Calculated properties

compound  space group  system  theory  remark  substitution energy [eV]
ordered NaBr$_{0.2}$I$_{0.8}$  I4/mmm  Te on the I site (TeI) (site 2 of 2), 1 in 12  DFT-HSE06  -  2.4
Ir$_2$MgSc$_3$  P4/mmm  Cd on the Mg site (CdMg), 1 in 4  MACE-MPA-0 (machine-learned potential)  doubtful: it relaxed to a cell whose proportions differ from the given one's by over 8%  -0.5
Ge$_6$S$_3$SeTe$_2$  P1  As on the Te site (AsTe) (site 1 of 2), 1 in 4  AM05  doubtful: it includes the strain energy of another functional's geometry  0.3
ordered Ga$_{0.625}$Al$_{0.375}$As$_{0.25}$Sb$_{0.75}$  Pm  Ge on the As site (GeAs) (next to 2 Al and 2 Ga), 1 in 4  DFT-HSE06  -  1.4
CoMg$_2$RuSb$_2$  C2/c  Cu on the Co site (CuCo), 1 in 4  DFT-PBEsol  -  0.3
chalcopyrite CuGaSe$_2$  -  Hg on the Ga site (HgGa), 1 in 8  DFT-HSE06  doubtful: it includes the strain energy of another functional's geometry  2.0
Ge$_5$SeSnTe$_5$  Pm  Cu on the Sn site (CuSn), 1 in 4  SevenNet-l3i5 (machine-learned potential)  -  0.6
Ge$_3$NiSr  I4mm  Fe on the Ni site (FeNi), 1 in 5  vdW-DF-cx  doubtful: it includes the strain energy of another functional's geometry  0.8
ZrPdAs  P63/mmc  Hf substituting for Zr (site 1 of 2), 1 in 16  MS-B86bl  doubtful: it includes the strain energy of another functional's geometry  0.5
MgPtRh$_2$  P4/mmm  Ru on the Rh site (RuRh), 1 in 16  DFT-HSE06  -  0.9
Al$_3$In$_4$Sb$_7$  Cm  Sn on the Sb site (SnSb) (site 5 of 7), 1 in 21  DFT-PBEsol  doubtful  0.6
Bi2Si3O9  P63/m  Hg substituting for Bi, 1 in 4  r²SCAN+D3(BJ)-ATM  -  4.9
InGa4BP6  P1  Pb substituting for Ga (site 1 of 4), 1 in 8  DFT (LDA)  doubtful: it includes the strain energy of another functional's geometry  1.9
Ga2S3  I41md  Ge substituting for Ga, 1 in 16  DFT-PBEsol  -  1.9
CGaNb$_2$ MAX phase  P6$_3$/mmc  Cl on the C site (ClC), 1 in 8  DFT-PBEsol  -  3.6
PtSnY  P31m  La on the Y site (LaY), 1 in 9  PET-MAD-S 1.6 (machine-learned potential)  -  0.2
CsMnTe$_2$  P$\bar{1}$  Cd on the Mn site (CdMn), 1 in 8  DFT-PBEsol  -  0.2
Al$_5$As$_2$InSb$_4$  P3m1  Sn on the Sb site (SnSb) (site 3 of 4), 1 in 12  DFT-r2SCAN  doubtful  1.2
CdSe  Fm-3m  Li substituting for Cd, 1 in 16  vdW-DF  doubtful: it includes the strain energy of another functional's geometry  -0.7
IrPTe  Pca2$_1$  Se on the P site (SeP), 1 in 8  r²SCAN+D3(BJ)  -  1.3
Bi$_2$In$_2$Te$_5$  P$\bar{3}$m1  Zn on the In site (ZnIn), 1 in 8  r²SCAN+D3(BJ)  -  0.1
ordered Ge$_{0.6875}$Si$_{0.3125}$  Cm  Sb on the Ge site (SbGe) (site 8 of 11), 1 in 33  PET-MAD-S 1.6 (machine-learned potential)  -  0.8
hexagonal SnTi$_3$  -  As on the Sn site (AsSn), 1 in 6  DFT-HSE06  doubtful: it includes the strain energy of another functional's geometry  -0.5
RbFeSe2  C2/c  P substituting for Se, 1 in 16  r²SCAN+rVV10  doubtful: it includes the strain energy of another functional's geometry  2.0